Q: What does r2SCAN meta-GGA give for the (211) facet of L12 Ni₃Pt?
A: The surface formation energy is 2.22 J/m^2.

Q: What does r2SCAN meta-GGA give for the (010) facet of Al₄SiC₄ [Pnnm] (remark: may be polar)?
A: The surface formation energy is 2.06 J/m^2.

Task: estimate the r2SCAN meta-GGA result for the (112) facet of TbNiGa₄ [Cmcm] (spin-restricted).
Answer: surface formation energy 1.09 J/m^2

Task: estimate the r2SCAN meta-GGA result for the (40-41) surface of Hf9Ta7N24 [R3].
Answer: surface formation energy 1.43 J/m^2

Task: estimate the r2SCAN meta-GGA result for the (103) facet of HfZr₂O₆ [P4₂/nmc].
Answer: surface formation energy 1.32 J/m^2

Task: estimate the r2SCAN meta-GGA result for the (20-21) surface of CuAs [P63/mmc].
Answer: surface formation energy 0.59 J/m^2

Task: estimate the r2SCAN meta-GGA result for the (001) surface of Nb24As17S10 [Cm].
Answer: surface formation energy 0.05 J/m^2

Task: estimate the r2SCAN+rVV10 result for the (112̄0) facet of NaCdAs₇O₁₈ [R3m].
Answer: surface formation energy 1.15 J/m^2

Task: estimate the r2SCAN meta-GGA result for the (113) surface of BaCoGa6 [P4/mmm].
Answer: surface formation energy 0.94 J/m^2

Q: What does r2SCAN+rVV10 give for the (001) facet of SrCu₂SiS₄ [I4̄2m] (remark: may be polar)?
A: The surface formation energy is 1.06 J/m^2.

Task: estimate the r2SCAN+rVV10 result for the (151) facet of Ba₂Sn₂Bi [Cmmm].
Answer: surface formation energy 0.53 J/m^2

Q: What does r2SCAN meta-GGA give for the (130) facet of Ca₃IrN [Cmcm] (remark: perhaps lowered by a distortion)?
A: The surface formation energy is 0.70 J/m^2.

Task: estimate the r2SCAN+rVV10 result for the (211) facet of Re₃Si₄Te₃ [Im3̄m].
Answer: surface formation energy 1.19 J/m^2

Task: estimate the r2SCAN meta-GGA result for the (111) facet of MnFe₃N₄ [P4̄3m].
Answer: surface formation energy 1.33 J/m^2

Task: estimate the r2SCAN meta-GGA result for the (001) facet of LiZnBeAlS₄ [Pc].
Answer: surface formation energy 0.58 J/m^2

Task: estimate the r2SCAN meta-GGA result for the (712̄) facet of Ga₂S₃ [C2/m] (remark: perhaps lowered by a distortion).
Answer: surface formation energy 0.35 J/m^2